Simulation summary

Calculations on a surface O atom (bonded to Si, and to W of the adsorbate; 0.3 Å below the adsorbate-free surface's top heavy atom) beside the adsorbed product of the step O-WCl4* + AlMe3 → O-WMeCl3* + AlMe2Cl (earlier: WCl5 binds at O-H and loses Cl as HCl) on α-cristobalite SiO2(101) with 4.9 single silanols per nm² (coverage 0.61 per nm²) with r2SCAN+rVV10 (remark: the product may have lower forms) yield a length of the O–Si bond of 1.65 Å and a bond length between surface O and adsorbate W of 1.85 Å.